Simulation summary

[r2SCAN] MnAl3 in I4/mmm, (111) facet: specific surface energy = 1.12 J m⁻²
[r2SCAN] Pd2NbAl in P4/mmm, (103) facet: specific surface energy = 1.89 J m⁻²
[r2SCAN] Y3Cu2Ga in P-3m1, (0001) facet: specific surface energy = 1.18 J m⁻²
[r2SCAN] Li2TiN2 in P-3m1, (0001) facet: specific surface energy = 0.37 J m⁻²
[r2SCAN] LiLa4CuO8 in Cmmm, (131) facet: specific surface energy = 1.00 J m⁻²
[r2SCAN] Ag2B2SeS3 in C2, (30-1) surface: specific surface energy = 0.30 J m⁻²
[r2SCAN] Pd5Se4 in P21/c, (001) surface: specific surface energy = 0.57 J m⁻²
[r2SCAN] spinel CuInSnS4 in Imma, (211) facet: specific surface energy = 0.50 J m⁻²